r2SCAN run on Hg₂STe (space group #160) finished: electronic density of states near the Fermi level (within about 0.2 eV) = 0.063 states/eV per atom
SevenNet-0 (machine-learned potential) run on ScInC (space group #166) (remark: doubtful: it relaxed to a cell whose proportions differ from the given one's by over 8%; without LO-TO splitting) finished: maximum zone-center phonon frequency (no LO-TO splitting) = 508 1/cm
N12 run on Ta₂WB₆ (space group #166) finished: electronic density of states near the Fermi level (within about 0.4 eV) = 0.387 states/eV per atom, highest Gamma-point phonon wavenumber of the calculated cell = 784.5 1/cm
PBEsol run on Pt₅Ni (space group #123) finished: lattice constant a = 2.746 angstrom, cell length c = 11.36 angstrom, mass per unit volume = 20.04 g/cm^3, mean nearest-neighbor separation = 2.663 angstrom
LDA run on MnGa₄ (space group #229), at 2 GPa finished: volume = 16.0 Å³ per atom
QSGW run on Mg₂CdZnO₄ (space group #47) finished: calculated minimum vertical band gap = 3.960 eV
PBE0 run on Al4Se3S3 (space group P1) finished: bulk modulus B = 32 GPa
PBEsol run on Sr4ZnS5 (space group I4/mmm) finished: volume = 24.8 Å³ per atom
HSE06 run on β-PtO₂ finished: lowest q = 0 optical phonon frequency ν_opt (minus sign if imaginary) = 184.8 1/cm
r2SCAN run on Na₂BaSiSe₄ (space group #121) finished: lowest q = 0 optical phonon frequency ν_opt (minus sign if imaginary) = 62.61 1/cm, mean electronic dielectric constant ε∞ = 4.491, zero-frequency electronic refractive index (directional average) = 2.119, double refraction (ne − no) = 0.053
HSEsol run on CoSnF₆ (space group #148) finished: total magnetic moment per atom = 0.38 Bohr magnetons per atom
MS1 run on Ti3NbC2N2 (space group P4mm), on the lattice of Ti3VC2N2 finished: electronic density of states near the Fermi level (within about 0.2 eV) = 0.345 states/eV per atom
PBEsol run on Ca₂FeO₃ (space group #164) finished: maximum spin magnetic moment on a single atom = 3.524 μB
PBEsol run on NbRuMo₄ (space group #156) finished: bulk modulus B = 268 GPa
HSE06 run on double perovskite NaLa₂TaO₆, +3% uniaxial strain along [100] finished: calculated Eg = 5.71 eV
r2SCAN run on Sc₂GeSb₂Te₇ (space group #164), +2% biaxial strain in the (0001) plane, other dimensions held finished: calculated minimum vertical band gap = 0.658 eV
PET-OMat-S (machine-learned potential) run on SrCaZnBiAs (space group #36) finished: volume = 28.7 Å³ per atom
DD-RSH-CAM+SOC run on Sn₃S₂BrCl (space group #8) finished: calculated Eg = 1.15 eV
r2SCAN run on ScRhPt2 (space group P4/mmm) finished: volume = 15.4 Å³ per atom
HSE03 run on Hf4AsC2S (space group P-6m2), on the lattice of Hf4AuC2S finished: electronic density of states near the Fermi level (within about 0.2 eV) = 0.241 states/eV per atom
GFN1-xTB (tight binding) run on Si (space group #206), +2.4% uniaxial strain along [111], other dimensions held finished: total energy per atom referenced to zero strain = 4.167 meV per atom, uniaxial stress (+ tensile, − compressive) = 2.679 GPa
PBEsol run on Ti₃Mo₃Ge₂Si (space group #189), -1% uniaxial strain along [0001] finished: volume = 15.0 Å³ per atom
HSE06 run on HgZnCdSe₃ (space group #9) finished: mass per unit volume = 6.303 g/cm^3, mean nearest-neighbor separation = 2.536 angstrom, lattice constant a = 7.341 angstrom, lattice parameter b = 12.76 angstrom, cell length c = 7.331 angstrom, lattice parameter β (conventional cell) = 109.2 °
AM05 run on tetragonal LaVO4 (space group I41/amd), +2% uniaxial strain along [001] finished: calculated minimum vertical band gap = 2.990 eV